Relaxed structures from a DFT study of B on Se's site in MgZn7Se8 (F-43m)

They can include metastable forms and reference structures, such as a clean host or a free molecule. Learned potentials proposed many of the starting structures, and made any amorphous part.

A periodic cell (BMg8Se63Zn56, charge +3), relaxed in r2SCAN:
128
Lattice="-11.4043 0 11.4043 0 11.4043 11.4043 -11.4043 11.4043 0" pbc="T T T"
Mg -11.396 11.392 0.007
Zn -0.012 2.837 2.83
Zn -5.69 2.862 2.838
Zn -8.513 5.698 2.841
Zn -11.303 8.689 2.773
Zn -8.573 11.383 2.84
Zn -2.849 0.024 2.86
Zn -2.84 5.693 2.856
Zn -5.706 8.551 2.855
Se -4.27 4.275 4.265
Se -7.121 7.126 4.274
Se -9.967 9.988 4.31
Se -12.833 12.835 4.274
Mg -5.671 0.015 5.675
Zn -8.49 2.82 5.682
Zn -2.85 2.871 5.694
Mg -11.197 5.607 5.735
Zn -5.683 5.704 5.693
Mg -0.024 5.693 5.686
Zn -2.84 8.536 5.705
Zn -8.504 8.561 5.705
Zn -11.442 11.413 5.694
Zn -8.644 14.23 5.694
Zn -14.394 8.567 5.886
Se -7.123 4.276 7.111
Se -4.271 7.128 7.122
Se -12.866 9.949 7.125
Se -10.001 12.798 7.131
Se -15.65 12.873 7.144
Se -9.91 7.186 7.163
Se -7.138 9.968 7.154
Se -12.861 15.641 7.159
Zn -5.711 2.851 8.527
Zn -8.515 5.71 8.547
Zn -2.841 5.711 8.529
Zn -11.376 8.575 8.529
Zn -5.684 8.567 8.535
Zn -14.264 11.434 8.503
Zn -8.542 11.401 8.549
Zn -5.695 14.213 8.543
Zn -11.412 14.252 8.539
Zn -8.626 17.127 8.534
Zn -8.57 0.019 8.566
Zn -11.273 2.774 8.638
Zn -0.018 8.578 8.562
Zn -13.868 5.387 8.942
Zn -17.484 8.904 8.911
Se -7.147 7.179 9.927
Se -9.935 9.947 9.934
Se -12.846 12.809 9.903
Se -15.648 15.639 9.904
Se -9.933 4.298 10.004
Se -12.785 7.183 10.024
Se -15.652 9.978 9.98
Se -4.268 10.001 9.953
Se -18.523 12.828 9.98
Se -7.121 12.831 9.968
Se -9.971 15.665 9.96
Se -12.827 18.532 9.968
Mg -5.691 5.703 11.339
Zn -14.27 14.204 11.274
Zn -8.549 2.849 11.398
Mg -17.08 5.707 11.425
Zn -11.365 5.697 11.445
Zn -8.532 8.565 11.383
Zn -2.84 8.578 11.351
Zn -17.119 11.391 11.397
Mg -11.392 11.391 11.394
Zn -5.693 11.406 11.392
Zn -2.84 14.215 11.425
Zn -8.541 14.259 11.395
Zn -11.395 17.103 11.353
Zn -8.593 19.95 11.438
Zn -14.27 8.552 11.467
Se -12.785 15.537 12.694
Se -12.83 4.27 12.815
Se -9.975 7.165 12.824
Se -18.536 9.968 12.827
Se -7.107 9.972 12.816
Se -15.648 12.801 12.8
Se -9.921 12.84 12.831
Se -4.276 12.818 12.829
Se -7.146 15.645 12.839
Se -9.996 18.503 12.841
Se -15.667 18.592 12.803
Se -15.645 7.158 12.88
Se -12.864 9.965 12.864
Se -21.337 12.863 12.861
Se -18.565 15.702 12.857
Se -12.884 21.347 12.869
Zn -14.194 17.049 13.847
Zn -17.439 13.906 13.899
Zn -8.622 5.724 14.244
Zn -5.675 8.592 14.248
Zn -8.532 11.405 14.233
Zn -11.359 14.216 14.232
Zn -11.418 8.567 14.26
Zn -14.247 11.383 14.288
Se -12.679 18.251 15.419
Se -12.861 7.164 15.636
Se -15.634 9.927 15.641
Se -7.13 12.84 15.617
Se -21.363 15.643 15.629
Se -9.876 15.581 15.598
Se -18.601 18.611 15.647
Se -9.996 10.012 15.659
Se -18.577 12.843 15.68
Se -12.839 12.871 15.678
Se -15.614 21.33 15.662
Se -15.272 16.382 16.15
B -14.294 18.081 16.599
Zn -17.522 16.927 16.895
Zn -8.655 8.585 17.121
Mg -17.062 11.383 17.097
Zn -11.413 11.412 17.11
Zn -14.08 14.232 17.266
Se -12.832 9.987 18.522
Se -9.947 12.815 18.512
Se -15.627 12.898 18.536
Se -18.585 21.372 18.52
Se -18.588 15.639 18.557
Se -12.684 15.638 18.647
Se -21.392 18.572 18.558
Zn -14.232 11.413 19.949
Se -15.66 15.627 21.347
Se -12.845 12.855 21.355
Se -18.6 18.52 21.373
Se -21.338 21.341 21.352

A periodic cell (BMg4Se31Zn28, atomic moments summing to 0.6 μB), relaxed in r2SCAN:
64
Lattice="0 11.4043 0 -11.4043 0 0 0 0 11.4043" pbc="T T T"
Zn -8.558 2.826 0.022
Zn -2.87 2.807 0.035
Zn -11.398 5.68 0.038
Mg -5.719 5.729 0.006
Zn -2.922 8.558 0.02
Se -4.311 1.414 1.43
Se -1.458 4.274 1.436
Se -9.969 7.115 1.432
Se -1.473 9.937 1.431
Se -7.141 9.969 1.411
Se -9.969 1.452 1.461
Se -7.159 4.24 1.453
Se -4.26 7.148 1.486
Zn -0.033 8.533 2.842
Zn -8.572 11.389 2.84
Zn -2.866 11.386 2.836
Zn -0.03 2.837 2.855
Zn -5.704 2.883 2.889
Zn -8.547 5.677 2.871
Zn -2.881 5.686 2.913
Zn -5.721 8.569 2.868
Se -7.173 1.451 4.229
Se -9.965 4.232 4.24
Se -1.489 7.187 4.248
Se -4.233 9.942 4.222
Se -1.447 1.418 4.272
Se -7.131 7.13 4.289
Se -10.007 9.975 4.253
Se -4.339 4.338 4.367
Zn -8.569 2.833 5.689
Zn -2.918 2.825 5.669
Mg -0.003 5.744 5.669
Zn -8.583 8.558 5.671
Mg -5.704 11.382 5.675
Zn -0.03 11.379 5.702
Zn -2.996 8.427 5.822
Zn -5.708 5.895 5.965
B -4.516 7.453 6.763
Se -9.973 1.395 7.118
Se -1.44 4.211 7.113
Se -7.151 4.263 7.131
Se -7.166 9.913 7.133
Se -1.446 9.958 7.106
Se -4.25 1.43 7.162
Se -9.945 7.153 7.162
Zn -5.695 8.302 8.332
Zn -11.384 2.806 8.549
Zn -5.733 2.809 8.515
Zn -11.4 8.575 8.512
Zn -8.577 5.667 8.57
Zn -2.882 11.332 8.561
Zn -8.54 11.375 8.554
Zn -2.533 5.373 8.864
Se -1.492 1.449 9.926
Se -7.175 7.142 9.918
Se -9.949 9.937 9.939
Se -4.339 9.871 9.904
Se -7.132 1.414 9.978
Se -9.996 4.249 9.994
Se -4.285 4.209 9.955
Se -1.417 7.148 9.993
Mg -0.014 0 11.387
Zn -8.557 8.532 11.387
Zn -5.702 11.355 11.369

A periodic cell (BMg8Se63Zn56, atomic moments summing to 0.6 μB), relaxed in r2SCAN:
128
Lattice="-11.4043 0 11.4043 0 11.4043 11.4043 -11.4043 11.4043 0" pbc="T T T"
Zn -2.84 2.823 0.029
Mg -5.723 5.725 0.015
Zn -5.707 2.853 2.854
Zn -2.849 5.701 2.861
Zn -11.408 8.557 2.857
Zn -5.706 8.553 2.854
Zn -14.243 11.394 2.857
Zn -11.39 14.248 2.86
Se -4.273 4.269 4.276
Se -7.129 7.12 4.274
Se -9.963 9.983 4.267
Se -12.823 12.832 4.275
Zn -8.549 2.855 5.695
Mg -11.395 5.749 5.664
Zn -5.701 5.701 5.701
Zn -8.55 8.56 5.695
Zn -2.854 8.551 5.702
Zn -11.398 11.401 5.701
Mg -5.705 11.396 5.7
Zn -14.256 14.244 5.707
Mg -11.401 17.103 5.708
Se -7.126 4.271 7.129
Se -4.278 7.125 7.129
Se -12.82 9.979 7.099
Se -9.977 12.833 7.129
Se -9.933 7.158 7.157
Se -7.162 9.944 7.165
Se -15.645 12.847 7.157
Se -12.868 15.644 7.158
Zn -11.385 8.595 8.498
Zn -14.261 11.356 8.543
Zn -8.56 11.406 8.55
Zn -17.095 14.247 8.544
Zn -5.731 14.23 8.521
Zn -11.4 19.947 8.547
Zn -11.357 2.818 8.552
Zn -8.542 5.705 8.552
Zn -5.703 8.553 8.554
Zn -19.927 11.381 8.556
Zn -2.85 11.397 8.555
Zn -11.426 14.24 8.552
Zn -14.256 17.103 8.553
Zn -8.583 17.084 8.568
Zn -13.904 5.381 8.883
Se -15.73 9.884 9.881
Se -9.947 9.945 9.947
Se -12.886 12.846 9.94
Se -15.649 15.644 9.943
Se -9.963 4.265 9.983
Se -12.792 7.162 10.002
Se -7.156 7.157 9.951
Se -4.273 9.975 9.979
Se -18.516 12.818 9.974
Se -7.134 12.828 9.981
Se -10.012 15.666 9.989
Se -12.834 18.532 9.976
Zn -11.359 5.695 11.44
Zn -14.321 8.582 11.392
Zn -8.55 8.556 11.402
Mg -22.794 11.403 11.398
Zn -17.078 11.358 11.362
Mg -11.417 11.403 11.399
Zn -5.706 11.399 11.402
Zn -19.93 14.243 11.416
Zn -14.259 14.253 11.408
Zn -8.571 14.257 11.404
Mg -17.094 17.109 11.413
Zn -11.425 17.107 11.418
Zn -14.255 19.953 11.414
Se -12.822 4.272 12.832
Se -9.959 7.128 12.85
Se -12.884 9.938 12.846
Se -18.521 9.971 12.82
Se -7.132 9.98 12.83
Se -15.694 12.828 12.829
Se -4.276 12.822 12.836
Se -12.857 15.689 12.849
Se -9.977 18.532 12.825
Se -15.649 7.154 12.87
Se -21.34 12.861 12.861
Se -9.961 12.862 12.861
Se -18.55 15.645 12.871
Se -7.166 15.642 12.86
Se -15.643 18.568 12.876
Se -12.853 21.353 12.851
Zn -11.424 8.552 14.245
Zn -14.265 11.408 14.246
Zn -11.42 14.264 14.25
Zn -5.689 8.578 14.269
Zn -19.937 11.408 14.252
Zn -8.561 11.41 14.25
Zn -17.079 14.297 14.302
Zn -19.93 17.099 14.275
Zn -14.265 17.123 14.313
Zn -8.559 17.106 14.251
Se -15.646 9.941 15.646
Se -7.162 12.859 15.645
Se -9.951 15.645 15.646
Se -15.612 21.341 15.648
Se -12.863 7.155 15.653
Se -10.007 9.987 15.664
Se -12.852 12.843 15.683
Se -18.553 12.869 15.651
Se -21.345 15.648 15.651
Se -18.527 18.549 15.69
Se -12.873 18.61 15.663
Se -15.734 15.771 15.77
Zn -8.571 8.564 17.075
Zn -11.425 11.407 17.101
Zn -19.955 14.255 17.105
Zn -14.322 14.269 17.072
Mg -17.088 22.79 17.08
Zn -14.367 19.841 17.266
Zn -17.117 17.321 17.369
B -15.909 18.862 18.173
Se -12.834 9.971 18.536
Se -9.957 12.805 18.524
Se -12.827 15.623 18.525
Se -18.551 15.678 18.548
Se -18.559 21.327 18.533
Se -15.65 12.855 18.566
Se -21.346 18.562 18.56
Zn -17.107 19.725 19.736
Se -12.855 12.867 21.345
Se -18.571 18.548 21.329
Se -21.342 21.342 21.341
Se -15.674 15.628 21.365
Zn -19.949 19.957 22.798

A periodic cell (BMg4Se31Zn28, atomic moments summing to 0.6 μB), relaxed in r2SCAN with forces of up to 0.17 eV/Å left:
64
Lattice="0 11.4043 0 -11.4043 0 0 0 0 11.4043" pbc="T T T"
Zn -8.552 2.837 0.032
Se -4.286 1.426 1.419
Se -1.461 4.292 1.429
Se -9.977 7.117 1.421
Se -1.486 9.938 1.411
Se -7.106 9.95 1.428
Se -9.952 1.45 1.468
Se -7.143 4.255 1.466
Se -4.247 7.158 1.456
Zn -0.016 2.865 2.84
Zn -0.025 8.558 2.823
Zn -8.528 11.399 2.839
Zn -5.696 2.89 2.893
Zn -8.523 5.702 2.884
Zn -2.861 5.731 2.895
Zn -5.665 8.555 2.893
Zn -2.869 11.371 2.852
Se -7.141 1.459 4.246
Se -9.937 4.242 4.239
Se -1.454 7.194 4.24
Se -9.981 9.988 4.24
Se -1.436 1.434 4.253
Se -4.187 9.904 4.284
Se -4.314 4.392 4.403
Se -7.069 7.127 4.358
Zn -11.395 0.018 5.677
Zn -8.546 2.845 5.695
Zn -2.875 2.843 5.685
Mg -0.01 5.716 5.68
Zn -8.586 8.557 5.681
Mg -5.681 11.367 5.688
Zn -2.898 8.404 5.909
Zn -5.684 5.838 6.051
Se -9.967 1.428 7.131
Se -1.483 4.248 7.131
B -4.13 7.255 7.072
Se -7.15 9.894 7.142
Se -1.395 10.008 7.106
Se -4.253 1.449 7.156
Se -7.152 4.254 7.188
Se -9.953 7.155 7.161
Zn -3.019 5.789 8.312
Zn -5.689 8.236 8.28
Zn -0.027 8.555 8.535
Zn -2.867 11.365 8.533
Zn -5.699 2.82 8.584
Zn -0.035 2.84 8.556
Zn -8.599 5.686 8.587
Zn -8.544 11.367 8.555
Se -4.326 9.853 9.845
Se -1.494 1.449 9.94
Se -4.232 4.277 9.884
Se -7.166 7.139 9.919
Se -1.493 7.104 9.895
Se -9.944 9.921 9.944
Se -7.134 1.404 9.991
Se -10.003 4.246 9.998
Mg -0.003 0 11.388
Zn -2.878 2.87 11.386
Mg -5.691 5.701 11.382
Zn -0.042 5.692 11.381
Zn -8.54 8.531 11.4
Zn -2.88 8.534 11.358
Zn -5.698 11.343 11.367

A periodic cell (BMg4Se31Zn28, atomic moments summing to 0.6 μB), relaxed in r2SCAN with forces of up to 0.19 eV/Å left:
64
Lattice="0 11.4043 0 -11.4043 0 0 0 0 11.4043" pbc="T T T"
Zn -11.35 5.659 0.028
Mg -5.716 5.673 0.006
Zn -8.617 8.552 0.033
Zn -5.954 0.245 0.241
Se -4.251 1.437 1.427
Se -1.426 4.279 1.438
Se -4.219 7.175 1.399
Se -7.107 9.942 1.437
Se -1.511 9.94 1.412
Se -9.941 1.453 1.461
Se -7.182 4.213 1.475
Se -10.01 7.135 1.478
Zn -8.582 5.702 2.848
Zn -5.709 2.835 2.877
Zn -11.391 2.87 2.859
Zn -2.821 5.777 2.852
Zn -0.119 8.536 2.884
Zn -5.588 8.567 2.861
Zn -8.548 11.4 2.853
Zn -2.847 11.365 2.888
Se -7.122 7.165 4.243
Se -9.987 9.978 4.202
Se -7.168 1.451 4.269
Se -1.418 1.452 4.262
Se -9.96 4.27 4.272
Se -4.254 4.285 4.264
Se -1.573 7.232 4.338
Se -4.194 9.923 4.294
Zn -5.979 5.451 5.448
Zn -11.292 0.088 5.638
Zn -8.575 2.86 5.718
Zn -2.82 2.859 5.749
Mg -0.107 5.702 5.708
Zn -8.633 8.566 5.673
Mg -5.71 11.344 5.713
Zn -2.998 8.549 6.086
Se -1.19 10.066 7.038
Se -4.222 1.418 7.143
Se -9.957 7.129 7.125
Se -7.203 9.87 7.148
Se -9.967 1.488 7.159
Se -7.115 4.262 7.171
Se -1.618 4.36 7.228
B -3.886 7.952 7.852
Zn -5.936 8.085 8.325
Zn -2.712 11.351 8.431
Zn -0.121 2.901 8.519
Zn -3.168 6.089 8.53
Zn -11.377 8.566 8.536
Zn -8.577 11.361 8.529
Zn -5.596 2.836 8.562
Zn -8.65 5.665 8.56
Se -3.993 9.469 9.375
Se -7.114 1.421 9.928
Se -1.494 1.449 9.935
Se -4.225 4.285 9.931
Se -10.004 4.207 9.973
Se -1.272 7.05 9.972
Se -7.301 7.07 10.018
Se -9.938 9.959 9.967
Zn -2.757 8.463 11.286
Mg -0.02 0.01 11.401
Zn -8.565 2.828 11.387
Zn -2.847 2.89 11.368

A periodic cell (BMg4Se31Zn28, charge +2, atomic moments summing to 0.6 μB), relaxed in r2SCAN:
64
Lattice="0 11.4043 0 -11.4043 0 0 0 0 11.4043" pbc="T T T"
Zn -8.581 2.852 0.031
Mg -11.363 11.396 0.034
Zn -5.678 0.039 0.056
Zn -2.735 2.767 0.12
Mg -5.656 5.686 0.095
Zn -8.594 8.604 0.092
Se -1.351 4.295 1.433
Se -10.028 7.123 1.394
Se -7.117 10.02 1.443
Se -4.251 1.414 1.491
Se -9.932 1.471 1.51
Se -7.193 4.249 1.478
Se -4.205 7.202 1.481
Se -1.451 9.937 1.464
Zn -5.7 2.885 2.821
Zn -8.589 5.712 2.81
Zn -2.799 5.723 2.793
Zn -11.37 8.573 2.838
Zn -5.686 8.59 2.807
Zn -8.529 0.013 2.877
Zn -11.388 2.874 2.879
Zn -2.824 11.398 2.87
Se -4.199 4.278 4.203
Se -1.406 7.143 4.25
Se -7.166 7.208 4.206
Se -1.411 1.438 4.291
Se -7.099 1.469 4.262
Se -9.951 4.302 4.282
Se -9.966 9.998 4.292
Se -4.265 9.964 4.274
Zn -5.511 5.946 5.336
Zn -2.477 8.906 5.388
Zn -8.787 2.612 5.457
Zn -11.373 0.036 5.716
Zn -2.817 2.863 5.717
Zn -8.584 8.558 5.72
Mg -5.66 0.04 5.781
Mg -0.015 5.7 5.806
Se -9.983 1.474 7.179
Se -4.219 1.508 7.207
Se -1.543 4.287 7.211
Se -9.906 7.159 7.196
Se -7.175 9.964 7.158
Se -1.374 10.012 7.169
Se -6.714 4.544 7.417
B -5.109 5.661 7.374
Zn -3.25 5.592 8.446
Zn -2.817 0.063 8.553
Zn -0.046 2.924 8.584
Zn -0.036 8.478 8.593
Zn -8.597 11.39 8.582
Zn -8.569 5.846 8.713
Zn -5.59 2.738 8.808
Zn -6.008 8.937 8.938
Se -1.6 7.054 9.839
Se -9.968 9.904 9.947
Se -7.174 1.383 10.028
Se -1.401 1.45 9.969
Se -9.952 4.299 9.971
Se -4.215 10.046 10.015
Se -7.131 7.21 10.095
Se -4.19 4.135 10.183
Zn -0.073 5.733 11.302
Zn -2.803 8.522 11.391

A periodic cell (BMg4Se31Zn28, charge +3), relaxed in HSE06:
64
Lattice="0 11.4043 0 -11.4043 0 0 0 0 11.4043" pbc="T T T"
Mg -0.007 0.013 0.007
Zn -8.591 2.837 0.002
Mg -5.736 5.669 0.008
Zn -5.839 0.106 0.081
Zn -2.912 2.813 0.054
Zn -8.494 8.508 0.081
Zn -11.107 5.354 0.308
Se -7.201 4.235 1.449
Se -1.482 4.248 1.442
Se -9.997 7.131 1.439
Se -4.261 7.146 1.384
Se -1.492 9.911 1.368
Se -4.317 1.41 1.466
Se -9.975 1.462 1.466
Se -7.146 9.979 1.474
Zn -5.764 2.822 2.84
Zn -2.884 5.726 2.801
Zn -5.695 8.535 2.801
Zn -0.088 8.543 2.814
Zn -2.882 11.323 2.811
Zn -8.6 0.001 2.864
Zn -0.028 2.813 2.874
Zn -8.591 5.672 2.853
Se -1.499 1.386 4.224
Se -9.978 4.225 4.245
Se -4.281 4.266 4.229
Se -7.16 7.146 4.236
Se -1.501 7.129 4.193
Se -10.038 9.935 4.233
Se -4.258 9.867 4.238
Se -7.195 1.441 4.251
Zn -6.085 5.338 5.354
Zn -0.006 0.028 5.557
Mg -0.034 5.708 5.646
Zn -3.018 8.358 5.632
Mg -5.701 11.378 5.64
Zn -8.623 2.795 5.692
Zn -2.909 2.787 5.657
Zn -8.62 8.529 5.663
Se -10.046 1.379 7.102
Se -4.29 1.44 7.12
Se -7.193 4.23 7.143
Se -1.449 4.17 7.06
Se -9.97 7.136 7.126
Se -7.236 9.977 7.071
B -2.354 8.541 7.539
Se -1.246 10.193 7.465
Zn -8.588 0.034 8.527
Zn -5.743 2.791 8.518
Zn -0.031 2.796 8.521
Zn -8.586 5.713 8.519
Zn -11.082 8.626 8.621
Zn -2.963 0.193 8.689
Zn -2.679 5.307 8.707
Zn -6.116 8.92 8.853
Se -1.96 7.563 9.235
Se -9.999 4.258 9.914
Se -7.181 7.113 9.943
Se -7.189 1.454 9.957
Se -1.465 1.517 10.009
Se -4.317 4.179 9.96
Se -4.416 10.136 10.003
Se -9.819 9.98 10.076
Zn -3.059 8.699 11.401

A periodic cell (BMg4Se31Zn28, charge +2, net moment 1 μB), relaxed in HSE06 with forces of up to 0.17 eV/Å left:
64
Lattice="0 11.4043 0 -11.4043 0 0 0 0 11.4043" pbc="T T T"
Mg -0.042 0.015 0.007
Zn -11.346 5.609 0.042
Zn -2.723 8.362 0.042
Zn -8.644 8.54 0.074
Zn -6.034 0.33 0.34
Se -9.959 1.443 1.444
Se -4.235 1.443 1.442
Se -7.167 4.24 1.444
Se -1.451 4.258 1.431
Se -4.265 7.139 1.437
Se -1.525 9.955 1.422
Se -10.035 7.12 1.476
Se -7.113 9.924 1.459
Zn -5.72 2.841 2.842
Zn -0.009 2.841 2.844
Zn -8.585 5.685 2.83
Zn -2.847 5.721 2.841
Zn -8.577 11.396 2.846
Zn -0.112 8.55 2.868
Zn -5.615 8.555 2.89
Zn -2.878 11.341 2.923
Se -7.168 1.442 4.234
Se -9.952 4.236 4.24
Se -4.257 4.251 4.247
Se -7.141 7.152 4.244
Se -9.999 9.957 4.212
Se -1.449 1.432 4.257
Se -1.532 7.16 4.304
Se -4.213 9.87 4.368
Zn -6.044 5.359 5.372
Zn -11.34 0.044 5.609
Mg -5.695 0.006 5.666
Zn -8.587 2.82 5.689
Zn -2.842 2.844 5.721
Mg -0.03 5.674 5.663
Zn -8.644 8.518 5.661
Zn -2.836 8.481 5.918
Se -4.263 1.445 7.136
Se -10.039 1.481 7.126
Se -9.973 7.123 7.124
Se -7.29 10.031 7.068
Se -1.239 9.997 7.094
Se -7.148 4.232 7.157
Se -1.532 4.317 7.152
B -3.434 7.941 7.938
Zn -2.723 0.041 8.353
Zn -8.649 0.07 8.547
Zn -0.117 2.873 8.546
Zn -8.648 5.651 8.518
Zn -2.852 5.919 8.476
Zn -5.616 2.882 8.567
Zn -11.286 8.581 8.58
Zn -6.278 8.742 8.743
Se -3.95 9.306 9.284
Se -1.528 1.425 9.945
Se -7.112 1.45 9.932
Se -4.206 4.365 9.869
Se -10 4.21 9.96
Se -7.294 7.063 10.022
Se -1.249 7.101 9.991
Se -9.92 9.997 10.001
Zn -2.876 2.914 11.346
Zn -8.573 2.841 11.403
Mg -5.697 5.666 11.403

A periodic cell (BMg4Se31Zn28, charge +1), relaxed in HSE06:
64
Lattice="0 11.4043 0 -11.4043 0 0 0 0 11.4043" pbc="T T T"
Mg -0.026 0.008 0.001
Zn -11.33 5.64 0.037
Mg -5.701 5.662 0.017
Zn -8.645 8.533 0.055
Zn -6.007 0.314 0.32
Se -9.952 1.447 1.448
Se -4.229 1.441 1.443
Se -1.423 4.265 1.432
Se -4.244 7.137 1.423
Se -7.118 9.925 1.436
Se -1.51 9.937 1.401
Se -7.177 4.236 1.462
Se -10.01 7.122 1.495
Zn -5.708 2.844 2.846
Zn -2.809 5.745 2.848
Zn -8.567 11.394 2.843
Zn -11.395 2.859 2.856
Zn -8.573 5.693 2.863
Zn -0.122 8.535 2.882
Zn -5.6 8.562 2.861
Zn -2.836 11.358 2.889
Se -7.172 1.458 4.236
Se -4.228 4.248 4.24
Se -9.987 9.961 4.211
Se -1.423 1.441 4.257
Se -9.967 4.267 4.274
Se -7.106 7.163 4.256
Se -1.57 7.214 4.33
Se -4.225 9.939 4.29
Zn -5.984 5.383 5.392
Zn -11.317 0.058 5.633
Mg -5.697 0.01 5.664
Zn -8.57 2.854 5.698
Zn -2.805 2.853 5.744
Mg -0.105 5.697 5.699
Zn -8.641 8.516 5.667
Zn -3.014 8.547 5.96
Se -1.217 10.008 7.049
Se -4.245 1.431 7.128
Se -10.008 1.505 7.132
Se -9.975 7.121 7.125
Se -7.269 10.011 7.077
Se -7.112 4.25 7.167
Se -1.585 4.344 7.214
B -3.58 7.826 7.818
Zn -2.727 11.378 8.354
Zn -8.647 0.048 8.539
Zn -0.129 2.892 8.528
Zn -8.641 5.658 8.518
Zn -3.094 5.95 8.548
Zn -5.605 2.848 8.565
Zn -11.348 8.567 8.568
Zn -6.201 8.737 8.75
Se -3.9 9.283 9.252
Se -7.118 1.434 9.929
Se -1.507 1.404 9.927
Se -9.988 4.209 9.96
Se -4.233 4.272 9.954
Se -1.254 7.048 9.983
Se -7.275 7.068 10.015
Se -9.928 9.977 9.981
Zn -8.568 2.841 11.397
Zn -2.829 2.876 11.366
Zn -2.733 8.369 11.372

A periodic cell (BMg4Se31Zn28, net moment 1 μB), relaxed in HSE06 with forces of up to 0.11 eV/Å left:
64
Lattice="0 11.4043 0 -11.4043 0 0 0 0 11.4043" pbc="T T T"
Zn -8.553 2.851 0.003
Zn -2.835 2.867 -0.001
Mg -5.716 5.688 0.019
Zn -2.808 8.595 0.017
Se -4.252 1.419 1.41
Se -1.418 4.291 1.431
Se -9.984 7.152 1.409
Se -4.235 7.169 1.427
Se -7.113 9.985 1.431
Se -9.938 1.466 1.471
Se -7.162 4.242 1.484
Se -1.416 9.987 1.465
Zn -5.69 2.809 2.834
Zn -8.595 5.714 2.834
Zn -2.812 5.768 2.835
Zn -5.636 8.592 2.835
Zn -8.536 0.009 2.865
Zn -2.831 0.009 2.872
Zn -11.395 2.868 2.866
Zn -11.394 8.572 2.873
Se -4.228 4.27 4.247
Se -7.133 7.176 4.246
Se -7.137 1.451 4.279
Se -1.418 1.46 4.296
Se -9.953 4.267 4.28
Se -1.453 7.201 4.253
Se -9.944 9.986 4.297
Se -4.204 9.953 4.252
Zn -6.011 5.393 5.382
Zn -11.392 0.013 5.712
Zn -8.578 2.826 5.718
Mg -0.052 5.718 5.717
Mg -5.687 11.353 5.717
Zn -2.825 2.859 5.767
Zn -2.963 8.444 5.809
Zn -8.545 8.579 5.767
Se -1.409 9.996 7.106
Se -9.973 1.43 7.162
Se -4.238 1.433 7.16
Se -7.137 4.268 7.169
Se -1.55 4.349 7.216
Se -9.972 7.166 7.16
Se -7.056 9.855 7.214
B -3.91 7.493 7.36
Zn -0.045 2.903 8.539
Zn -8.5 11.359 8.539
Zn -5.659 2.825 8.573
Zn -8.579 5.746 8.573
Zn -3.1 5.907 8.556
Zn -5.497 8.306 8.555
Zn -0.012 8.591 8.553
Zn -2.812 11.393 8.553
Se -1.444 1.472 9.95
Se -9.933 9.96 9.949
Se -7.12 1.429 9.973
Se -9.975 4.283 9.973
Se -4.253 4.256 9.965
Se -7.147 7.15 9.964
Se -1.437 7.155 9.968
Se -4.248 9.967 9.968
Mg -11.379 0.025 11.396
Zn -0.012 5.713 11.388
Zn -8.537 8.569 11.402
Zn -5.691 11.392 11.388

A periodic cell (BMg4Se31Zn28, charge -1, net moment 2 μB), relaxed in HSE06 with forces of up to 0.15 eV/Å left:
64
Lattice="0 11.4043 0 -11.4043 0 0 0 0 11.4043" pbc="T T T"
Se -4.284 1.43 1.416
Se -1.445 4.289 1.43
Se -9.973 7.119 1.415
Se -7.111 9.962 1.431
Se -1.456 9.951 1.43
Se -9.947 1.456 1.455
Se -7.152 4.247 1.457
Se -4.245 7.158 1.459
Zn -0.01 2.858 2.847
Zn -0.012 8.545 2.845
Zn -8.542 11.396 2.848
Zn -5.682 2.883 2.886
Zn -8.523 5.717 2.88
Zn -2.861 5.713 2.903
Zn -5.685 8.547 2.903
Zn -2.865 11.385 2.854
Se -7.147 1.453 4.247
Se -9.946 4.249 4.243
Se -1.46 7.192 4.249
Se -1.429 1.433 4.267
Se -7.077 7.1 4.339
Se -4.197 9.921 4.269
Se -9.972 9.979 4.266
Se -4.314 4.34 4.352
Zn -11.403 0.003 5.702
Zn -8.55 2.85 5.702
Zn -2.865 2.868 5.689
Mg -0.022 5.718 5.684
Zn -8.54 8.545 5.69
Mg -5.681 11.371 5.688
Zn -2.968 8.386 5.924
Zn -5.573 5.868 6.054
B -4.217 7.193 7.034
Se -9.973 1.431 7.136
Se -7.144 4.263 7.145
Se -1.405 9.996 7.113
Se -4.247 1.45 7.155
Se -1.509 4.295 7.153
Se -9.953 7.157 7.156
Se -7.11 9.89 7.158
Zn -3.08 5.864 8.353
Zn -5.577 8.271 8.351
Zn -0.042 2.875 8.536
Zn -0.025 8.558 8.546
Zn -8.524 11.366 8.537
Zn -2.855 11.368 8.547
Zn -5.708 2.847 8.56
Zn -8.565 5.689 8.562
Se -1.472 1.46 9.939
Se -4.242 4.274 9.908
Se -7.152 7.149 9.928
Se -1.482 7.114 9.919
Se -9.94 9.94 9.943
Se -4.306 9.905 9.905
Se -7.127 1.408 9.98
Se -10 4.27 9.982
Mg -11.402 0.006 11.385
Zn -8.553 2.849 11.402
Zn -2.868 2.871 11.39
Mg -5.697 5.703 11.392
Zn -0.044 5.713 11.381
Zn -8.537 8.542 11.398
Zn -2.862 8.551 11.377
Zn -5.685 11.358 11.376
